Calculated properties

Calculations on the (11-20) facet of ordered InP0.5Sb0.5 [P3m1] (8.9 Å thick layer) with DFT-HSE06 yield a calculated lowest direct bandgap of 1.556 eV.
With DFT-PBE, we obtain for the (100) facet of tetragonal perovskite strontium hafnium oxide (11.6 Å thick layer) a VBM depth below vacuum of 5.98 eV.
Calculations on Li2Mg4CoAu [R-3m] with DFT-r2SCAN yield a mean atomic volume of 16.5 Å^3/atom.
With DFT-r2SCAN, we obtain for Zr2HfN3 [P-3m1] a cell length a of 3.223 Å and a length of lattice vector c of 15.86 Å.
With DFT-PBE, we obtain for the (100) facet of SnSi2Ge3 [I-4m2] (hydrogen-terminated film, 8.2 Å thick) a surface energy referenced to the bulk and molecular H2 of 0.263 J/m².
With DFT-PBE, we obtain for a neutral Ti vacancy in InTi2C MAX phase (32-site supercell, all Δμ = 0 relative to the elemental phases) (remark: doubtful: it includes the strain energy of another functional's geometry) a formation energy of 4.98 eV.
With DFT-r2SCAN, we obtain for a two-dimensional crystal of SnSSe [P3m1] (1 monolayer) (remark: doubtful) a VBM depth below vacuum of 6.61 eV.
With DFT (LDA), we obtain for a neutral Se vacancy in a sheet of gallium(II) selenide (supercell of 64 atoms, under gallium-rich conditions) (remark: doubtful: it includes the strain energy of another functional's geometry) a formation energy of 1.99 eV.
Calculations on Nb2CN [P3m1] with PET-OMat-S (machine-learned potential) yield a formation energy of -0.35 eV/atom.
Calculations on a thin (110)-oriented layer of indium(III) antimonide (thickness ≈ 9 Å, N substituted for the outermost Sb) with r2SCAN+rVV10 yield an electron work function of 4.57 eV.
Calculations on the (11-20) facet of ordered Sc0.5In0.25Al0.25N [P3m1] (5.2 Å thick layer) with HSEsol yield a calculated lowest direct bandgap of 2.191 eV.
Calculations on the (001) facet of Au2Cu [C2/c] (4.6 Å thick layer) with DFT (LDA) yield an electron work function of 5.71 eV.